Computed values

[RPBE//rev-vdW-DF2] the reaction CHNH2* → CHNH* + H* on Si-terminated tetragonal WSi2(112) (remark: not checked against measurements; the surface itself rearranges): ΔE_rxn (species adsorbed separately) = -0.32 eV
[RPBE on r2SCAN+rVV10 geometries] short-circuited TiN(111)/Hf0.5Zr0.5O2(001)/TiN(111) capacitor with a polar Pca2_1 film and Ti-terminated electrodes, 8 cation planes thick, ordered alloy, rock-salt TiN strained to fit the film, abrupt single-domain model, polarization counted from cubic fluorite, with 1 O removed for each outermost cation at its top interface, polarized toward the top interface (remark: the same calculation in HSE06 missed its lab check; a band edge is near the Fermi level in r2SCAN+rVV10, so carriers may spill into the film): φ_Bn at the interface where P points from the electrode into the film = 0.72 eV, electron Schottky barrier height with polarization pointing toward the interface = 0.14 eV, hole Schottky barrier height with polarization pointing away from the interface = 3.40 eV, hole Schottky barrier height with polarization pointing toward the interface = 3.99 eV
[RPBE//rev-vdW-DF2] the reaction CH3C(C)CCH3* + O* → CH3C(C)CCH2* + OH* on Ru(0001): E_TS − E_IS, with the reactants adsorbed separately as the initial state = 1.45 eV
[HSE] hafnon (HfSiO4), interstitial molybdenum, each chemical potential set to the energy per atom of the pure element (remark: a lower state may be missing; a hybrid suits this metal reservoir poorly; not checked against measurements): formation energy at the VBM for charge state 0 = 7.74 eV, formation energy at the VBM for charge state -2 = 19.14 eV, formation energy at the VBM for charge state -4 = 31.86 eV